| formula | space group | method | E_f [eV atom⁻¹] | observed |
|---|---|---|---|---|
| famatinite-type InGa3N4 | - | r²SCAN | -0.5 | - |
| Ni4MoO5 | I4/m | r2SCAN+U | -1.1 | - |
| Tl2AsP | I-42d | HSE06 | 0.1 | - |
| Zr4CN2Cl2 | P-3m1 | r2SCAN+D4 | -1.8 | - |
| Zr3BeSiB4 | P-6 | r²SCAN | -0.9 | - |
| Hf2Nb3Cu2 | P4/nmm | r²SCAN | -0.1 | - |
| NaAlTe2 | I4/mcm | r²SCAN | -0.8 | - |
| KSrSbO3 | P213 | r²SCAN | -2.1 | - |
| TcAlSi | P4/nmm | r²SCAN | -0.7 | - |
| zinc-blende AlP | F-43m | r2SCAN+rVV10 | -0.7 | formation enthalpy -39.8 kcal/mol, or -0.863 eV/atom (298 K) |
| In4Se3 | Pnnm | r²SCAN | -0.6 | - |
| Cu2TiVMo2O12 | P1 | r²SCAN | -2.0 | - |